Simulation summary

Task: estimate the rev-vdW-DF2//r2SCAN+rVV10 result for the ligand transfer F* + HCOOH → HCOO* + HF, which hands HCOO to a top Si atom (originally bonded to 3 O and 1 F) on α-cristobalite SiO2(101) with 4.9 F atoms per nm² (lateral cell area of 1.63 nm²) (remark: not checked against measurements).
Answer: adsorption energy before reaction (negative if bound) -0.35 eV, reaction energy (from the separated reactants to the separated products) 0.55 eV, reaction energy (from the separated reactants to the adsorbed products, before desorption) 0.13 eV and desorption energy of the gaseous product 0.41 eV